Crystal; Space group; Functional; Calculated minimum direct band gap [eV]
hexagonal LiBaSb; P6₃/mmc, no. 194; DFT (PBE); 0.91
rhombohedral Gd₂UO₃N₂; R3̄m, no. 166; r2SCAN meta-GGA; 1.70
CaCl2-type platinum dioxide; -; r²SCAN+rVV10; 1.15
SrCoOSe; P63mc; HSE06 hybrid DFT; 3.46